monoclinic CaNiNpO₆ in C2/c, no. 15 by r²SCAN+U => valence-band hole effective mass at an angle of 24° to a 5.5 m_e, hole effective mass at 3° from [101] 15 m_e, hole effective mass along the b axis 17 m_e
tetragonal LaCeMo₂O₈ in I-4, no. 82 by r²SCAN+U => effective mass of holes in the a–b plane 23 m_e
C9H3BrOS2 in P-1 by r²SCAN+rVV10 => hole effective mass along [1−10] 9.6 m_e, hole effective mass at 9° from [11−1] 44 m_e
SrMg2Ga2N4 in Cm by r2SCAN => hole effective mass along the b axis 2.0 m_e, mh at 3° to the (100) plane normal 2.0 m_e, hole effective mass at 3 degrees from the crystallographic c direction 3.6 m_e
C14H14IN3O2 in P-1 by r²SCAN+rVV10 => valence-band hole effective mass at an angle of 6° to a 14 m_e
trigonal YMg₂MnH₈ in P-3m1, no. 164 by r2SCAN => effective mass of holes in the a–b plane 4.3 m_e, hole mass parallel to the c-axis 1.7 m_e
orthorhombic SrYAuSe₃ in Cmcm, no. 63 by r²SCAN+rVV10 => effective mass of holes in the a direction 0.32 m_e, hole mass parallel to the c-axis 0.98 m_e, hole effective mass along the b axis 1.8 m_e
olivine-type Ca₂SiSe₄ by r²SCAN+rVV10 => hole effective mass along the b axis 0.84 m_e, hole mass parallel to the c-axis 1.3 m_e, effective mass of holes in the a direction 21 m_e
rhombohedral Ag₂HfTeO₆ in R3, no. 146 by r2SCAN => effective mass of holes in the a–b plane 6.6 m_e, hole mass parallel to the c-axis 2.2 m_e
triclinic C₉H₁₄N₄NiS₄ in P-1, no. 2 by r²SCAN+rVV10 => effective mass of holes in the a direction 2.7 m_e, hole effective mass mh* at 14° from the (001) normal 43 m_e
trigonal Cs₃SrMg₂H₉ in P-3m1, no. 164 by r2SCAN => effective mass of holes in the a–b plane 1.8 m_e, hole mass parallel to the c-axis 1.9 m_e
triclinic Mn₆TiO₁₂ in P-1, no. 2 by r²SCAN+U => hole effective mass at 13° from [111] 1.9 m_e, effective hole mass along a direction 14 degrees from the crystallographic b axis 5.2 m_e, hole effective mass at 4° from [10−1] 9.6 m_e